crystal  symmetry  theory  result
LaSnSb  Cmcm, No. 63  r2SCAN+rVV10  resistivity × MFP, worst axis 34.9 ×10⁻¹⁶ Ω m²
Mg5ZnO6  C2/m  r2SCAN shifted to the HSE06 gap  direct absorption onset at α = 1 μm⁻¹ 5.98 eV; theoretical optical absorption onset relative to E$_g$ 0.48 eV; direct absorption onset at α = 10 μm⁻¹ 6.41 eV; direct-transition absorption coefficient α(589 nm) 0.00 per μm; maximum theoretical PV efficiency for a 0.5-micrometer-thick absorber (direct absorption only) 0.0 %
Zr$_2$NbGe$_6$  C222, No. 21  r²SCAN  unscreened intraband plasma energy 4.34 eV; smallest principal Drude plasma energy ħω_p 4.13 eV; lowest plasmon frequency 18.28 eV; solar absorptance of an opaque sample 42 %; luminous transmittance of a 10 nm thick film 15 %; width of the hyperbolic frequency range 0.00 eV
BaNiS$_2$  Cmcm, No. 63  r²SCAN  r2SCAN band gap without spin-orbit coupling 0.15 eV
InSb(P$_2$O$_7$)$_2$  Pna2$_1$, No. 33  r²SCAN  conduction-band effective mass 1.10 mₑ
CeNbO$_4$I  C2/m, No. 12  r²SCAN  formation energy from the elements -2.82 eV per atom
ordered Hf$_{0.5}$Ti$_{0.5}$F$_3$  R$\bar{3}$m, No. 166  GW (G₀W₀@r2SCAN)  theoretical smallest direct gap 3.19 eV; theoretical E$_{gap}$ with SO coupling 3.10 eV; QP renormalization factor Z$_{VBM}$ 0.60; renormalisation factor Z at the conduction-band minimum 0.82
CsSiB$_3$O$_7$  Pna2$_1$, No. 33  r²SCAN  formation energy from the elements -2.71 eV per atom
Li2TeO3  C2/c  r2SCAN+rVV10  mean Bader basin volume V$_{Bader}$ of Li 3.0 Å3; mean Bader basin volume V$_{Bader}$ of Te 20.2 Å3; mean Bader basin volume V$_{Bader}$ of O 17.6 Å3
Ba$_2$AgGa$_4$Ge$_3$  P$\bar{4}$m2, No. 115  r²SCAN  Fermi-level DOS projected onto Ba 5d orbitals (per eV per Ba atom) 0.39; Fermi-level DOS projected onto Ag 4d orbitals (per eV per Ag atom) 0.061; Fermi-level DOS projected onto Ga 4s orbitals (per eV per Ga atom) 0.11; Fermi-level DOS projected onto Ga 4p orbitals (per eV per Ga atom) 0.30; Fermi-level DOS projected onto Ge 4s orbitals (per eV per Ge atom) 0.073; Fermi-level DOS projected onto Ge 4p orbitals (per eV per Ge atom) 0.24
La$_3$Pd$_2$Ag$_9$  Immm, No. 71  r²SCAN  formation energy from the elements -0.31 eV per atom
Mn$_7$CrO$_{16}$  P2/m, No. 10  r2SCAN+U  CB effective mass m$_e$* at 5° from the a* direction 4.5 mₑ; m$_e$* at 5° from c 9.9 mₑ; m$_e$*[010] 22 mₑ
VSe$_2$  C2/m, No. 12  r2SCAN+rVV10  Fermi-level DOS projected onto V 3d orbitals (per eV per V atom) 1.06; Fermi-level DOS projected onto Se 4p orbitals (per eV per Se atom) 0.16
ScNi$_2$Si  P6$_3$/mmc, No. 194  r²SCAN  incompressibility 150 GPa
AgBiSnSe$_4$  Imma, No. 74  r2SCAN+rVV10  first-neighbor distance r(Ag–Se) 2.62 Å; first-neighbor distance r(Sn–Se) 2.68 Å; first-neighbor distance r(Bi–Se) 2.91 Å
MgAg$_3$ZnAl  Cmcm, No. 63  r²SCAN  free-carrier plasma frequency 7.54 eV; v$_F$,rms 12.0 ×10⁵ m/s; ρ$_{0λ}$ product 10.7 ×10⁻¹⁶ Ω m²; min. plasma freq. 7.45 eV; maximum plasma frequency 7.67 eV; resistivity × MFP along the best axis 10.4 ×10⁻¹⁶ Ω m²